Within ωB97M-V//ωB97X-D3(BJ), gaseous SeOCl (name: chlorooxoselenium) is found to have a ΔE for cation relaxation from the neutral equilibrium structure of -0.18 eV.

Within transition-state theory on RPBE//r²SCAN+rVV10, the etch step (*Si)Si(OH)3 + H2O(g) → *SiH + Si(OH)4(g) (H2O breaking the last Si-Si back bond) on Si(111):H with one H per top Si (1.15 nm² slab cell) (remark: r2SCAN+rVV10 missed its lab check on barriers; the reference surface relaxed to a lower form) is found to have a log10 of the reaction rate per free site (s⁻¹) from the gas at 1 Torr and 25 °C of -20.0, a log10 of the reaction rate per free site (s⁻¹) from the gas at 1 Torr and 250 °C of -10.6, a log10 of the reaction rate per free site (s⁻¹) from the gas at 1 Torr and 600 °C of -5.5 and a lg(k/s⁻¹) at 25 °C, reactant already adsorbed of -11.4.

Within ωB97M-V//ωB97X-D3(BJ), gaseous RuOF (name: fluorooxoruthenium) (remark: a ground state's spin is unsure) is found to have a ruthenium 4d content of the orbital vacated by vertical electron removal of 40 %, a ruthenium 5s content of the orbital vacated by vertical electron removal of 35 %, an oxygen 2p content of the orbital vacated by vertical electron removal of 18 %, a weight of the vertical-ionisation hole orbital outside the span of the occupied free-atom shells of 5 % and a √⟨r²⟩ of the orbital emptied upon vertical ionization of 1.5 Å.

the reaction MoO(NH3)Cl* → MoO(NH3)* + Cl* on Mo/N-terminated β-Mo2N(001) was studied in rev-vdW-DF2 (remark: this method puts whole depositions too far uphill), where its energy of reaction with all species adsorbed separately equals 0.55 eV.